Calculated properties

PBEsol gives tin lead silicide (Sn₃PbSi₂) (space group Imm2, no. 44) (+2.4% biaxial strain in the (100) plane) a density of states within about 0.2 eV of the Fermi level of 0.152 states/eV per atom, an energy relative to the unstrained cell of 9.027 meV/atom and a mean in-plane stress, positive in tension of 1.818 GPa.